Gd2MgSe4 spinel by r2SCAN+rVV10 -> per-atom electron population of the occupied Gd(5d) states 1.8, per-atom electron population of the occupied Gd(4f) states 7.1, gadolinium 4f band centre (filled states only, valence band top at zero) -4.28 eV, per-atom electron population of the occupied Se(4p) states 4.9, selenium 4p band centre (filled states only, valence band top at zero) -1.66 eV
monoclinic C12H8CdI2N4O in P2_1 by r2SCAN+rVV10 -> per-atom electron population of the occupied N(2p) states 3.4, nitrogen 2p band centre (filled states only, valence band top at zero) -4.61 eV, per-atom electron population of the occupied H(1s) states 0.7, hydrogen 1s band centre (filled states only, valence band top at zero) -6.25 eV, per-atom electron population of the occupied I(5p) states 5.7, iodine 5p band centre (filled states only, valence band top at zero) -0.47 eV
monoclinic VSb(SeO3)4 in P2_1/c by r2SCAN -> per-atom electron population of the occupied Se(4p) states 2.0, selenium 4p band centre (filled states only, valence band top at zero) -6.85 eV, per-atom electron population of the occupied O(2p) states 4.7, oxygen 2p band centre (filled states only, valence band top at zero) -4.75 eV
Zr3CoIr2ZnAl2 in Amm2 by r2SCAN -> per-atom electron population of the occupied Zr(4d) states 3.1, band center ε_4d − EF of occupied Zr states -2.60 eV, per-atom electron population of the occupied Co(3d) states 8.0, band center ε_3d − EF of occupied Co states -1.76 eV, per-atom electron population of the occupied Ir(5d) states 8.0, band center ε_5d − EF of occupied Ir states -3.19 eV